| crystal | case | theory | net unpaired spin inside the atomic Voronoi polyhedron [electrons] |
|---|---|---|---|
| diamond cubic silicon | N_Si–Al_Si complex, charge -1, spin 1/2, about Cs symmetry, nucleus: Si with 3 Si at 2.33 Å, with the most spin | DD-PBE0 on HSE06 geometries | 0.484 |